DFT results

* clean silicon-terminated germanium (001) surface, 2×1, reaction SiH3CH3(g) → SiH2CH3* + H* (dissociative adsorption) at the two atoms of one dimer (bare Si and bare Si), 2.56 nm² supercell: r2SCAN+rVV10 length of the new Si-Si bond in the product 2.34 Å, length of the new H-Si bond in the product 1.49 Å
* bare Cu(111), N atom (bonded to H, and to 3 Cu of the surface) of intact adsorbed NH, coverage 1.14 per nm²: RPBE ΔSCF on r2SCAN+rVV10 geometries (remark: not checked against measurements) core-level N 1s binding-energy shift (relative to N bonded to 3 H in gaseous NH3, after adding the adsorbate-free surface's work function) -4.45 eV
* tetragonal (P42/nmc) HfO2 co-doped with La on 6.25% and Al on 6.25% of the cation sites, with compensating vacancies on 3.12% of the O sites, cell and ions relaxed to zero stress, single Hf28La2Al2O62 SQS cell: DFT (LDA) (remark: the same calculation in r2SCAN+rVV10 missed its lab check; the tetragonal cell is distorted, and is tetragonal only on average) mean static permittivity (at fixed strain) 25.1, lowest principal static permittivity (at fixed strain) 22.4, middle principal static permittivity (at fixed strain) 25.8, highest principal static permittivity (at fixed strain) 27.0
* Si3H8* ⟶ SiH3SiHSiH3* + H* at the Ni-terminated (100) facet of δ-phase Ni2Si (lattice constants b < a < c): r2SCAN+rVV10//rev-vdW-DF2 (remark: the same calculation in rev-vdW-DF2 missed its lab check; the barrier may be too low, as DFT didn't follow the whole path; it probably has a faster way to split) energy of the transition state relative to the gas-phase reactant -3.42 eV
* monoclinic HfO2, N at an interstitial site paired with N at an interstitial site, most stable geometry for each charge state: hybrid DFT (HSE06) (remark: not checked against measurements) lowest principal value of the elastic dipole (positive if it expands the crystal) (charge +4, Fermi level at the valence band top) 13.1 eV, middle principal value of the elastic dipole (positive if it expands the crystal) (charge +4, Fermi level at the valence band top) 16.9 eV, highest principal value of the elastic dipole (positive if it expands the crystal) (charge +4, Fermi level at the valence band top) 25.3 eV
* aqueous cleavage of the Zn-O bond of Zn(OH)(H2O)2-OIn(OH)2(H2O) (a cluster model of an oxide of In, Ga, Zn or Sn, such as IGZO or ITO) by water, hydrolysis in pure H₂O, 3 explicit waters in addition to the reactants: ωB97M-V/SMD//B3LYP-D4 (remark: this method missed its lab check; the metal has fewer neighbors than in many solids, so may react far more easily than its film; the metal may hold too few waters; ωB97M-V's barriers on metals are below measured ones; forms with a further bridge, which can be much lower, were left out) Gibbs energy barrier at 25 °C (largest rise from the reactants or any minimum reached first) 33.7 kJ/mol, log10 of the Eyring rate per bond in s⁻¹ (25 °C, in pure water) 6.9
* bare W(110), reaction HfCp(NMe2)3 → Hf(C5H5)(NMe2)2* + NMe2* (HfCp(NMe2)3 = (cyclopentadienyl)tris(dimethylamido)hafnium) at a full inhibitor layer of ethanethiol (bound by EtSH → C2H5S* + ½ H2; 6.1 per nm²), less one molecule per cell,, 1.48 nm² cell, gas at 10 Pa: transition-state theory on r2SCAN+rVV10 (remark: not checked against measurements; from a constrained structure, not a true saddle; the final products' energy is unknown; the inhibitors move aside, over an unknown barrier; with estimated vibrations) log10 of the net rate per site in s⁻¹, ignoring competing reactions (150 °C) -40.1, log10 of the net rate per site in s⁻¹, ignoring competing reactions (250 °C) -33.8, log10 of the net rate per site in s⁻¹, ignoring competing reactions (350 °C) -29.5
* monoclinic ZrO2 [P21/c], Cr on Zr's site, net spin 3 μB at charge -1 and 4 μB at charge -2: DD-r2SCAN (remark: the host also self-traps holes; such values missed their lab check) vertical emission energy if radiative (hole capture at charge -2) 2.65 eV